Task: estimate the r2SCAN meta-GGA result for the (110) surface of BaLa8Ir4 (space group C2/m) (12.3 Å film).
Answer: density of states within about 0.2 eV of the Fermi energy 0.825 states/eV per atom

Task: estimate the r2SCAN meta-GGA result for a Zr dopant on a Te site (ZrTe) (6-fold site) in Te₄O₉ (space group R3̄) (1 in 8).
Answer: total magnetization of the cell 2 μB and max. atomic spin moment ms 0.157 μB